Computed values

Calculations on As4 S2 Sc5 (C2/m, no. 12) with r2SCAN meta-GGA yield a density ρ of 4.18 g/cm³, a ΔE vs. competing phases of 136 meV per atom, a cohesive energy E$_{c}$ of 5.00 eV/atom and a DOS(E$_{F}$) of 0.36 per eV per atom.
Calculations on Li4Mg5Ta2O12 (F222) with r2SCAN meta-GGA yield a density ρ of 5.30 g/cm³, a ΔE vs. competing phases of 67 meV per atom and a cohesive energy E$_{c}$ of 5.63 eV/atom.
Calculations on Er1 La1 Pt4 (F-43m, no. 216) with DFT (PBEsol) yield a density ρ of 16.07 g/cm³ and a DOS(E$_{F}$) of 0.25 per eV per atom.
With DFT (PBEsol), we obtain for Bi2Ru2O7 (Fd-3m) a density ρ of 9.03 g/cm³ and a DOS(E$_{F}$) of 0.16 per eV per atom.
With r2SCAN+rVV10, we obtain for Ni3 Sb4 Zr3 (I-43d, no. 220) a density ρ of 8.36 g/cm³, a ΔE vs. competing phases of -5 meV per atom and a cohesive energy E$_{c}$ of 5.12 eV/atom.
Calculations on Ca1 O4 U1 (Cmmm, no. 65) with r2SCAN meta-GGA yield a density ρ of 6.41 g/cm³, a ΔE vs. competing phases of 70 meV per atom and a cohesive energy E$_{c}$ of 6.56 eV/atom. Measurements on Ca1 O4 U1 (R-3m) find a density of 7.45 g/cm³.
With r2SCAN meta-GGA, we obtain for Bi1 Ni7 Pt24 (Pm-3m, no. 221) a density ρ of 18.60 g/cm³, a ΔE vs. competing phases of 42 meV per atom, a cohesive energy E$_{c}$ of 5.41 eV/atom and a DOS(E$_{F}$) of 0.98 per eV per atom.
With DFT-LDA, we obtain for N3 Nb2 (Pnma, no. 62) a density ρ of 7.85 g/cm³, a ΔE vs. competing phases of -27 meV per atom and a DOS(E$_{F}$) of 0.25 per eV per atom.
Calculations on Hf2 N3 Y2 (C2/m, no. 12) with r2SCAN meta-GGA yield a density ρ of 9.03 g/cm³, a ΔE vs. competing phases of 45 meV per atom, a cohesive energy E$_{c}$ of 6.72 eV/atom and a DOS(E$_{F}$) of 0.29 per eV per atom.
Calculations on Mn2 Se6 Ta1 (C2/m, no. 12) with r2SCAN+rVV10 yield a density ρ of 6.44 g/cm³, a ΔE vs. competing phases of 25 meV per atom, a cohesive energy E$_{c}$ of 4.25 eV/atom and a DOS(E$_{F}$) of 0.35 per eV per atom.
With r2SCAN+U, we obtain for In1 O8 V3 (P1, no. 1) a density ρ of 4.41 g/cm³ and a ΔE vs. competing phases of 88 meV per atom.
Calculations on B1 La1 Pt2 (P4/nmm, no. 129) with r2SCAN meta-GGA yield a density ρ of 12.41 g/cm³, a cohesive energy E$_{c}$ of 6.16 eV/atom and a DOS(E$_{F}$) of 0.296 per eV per atom.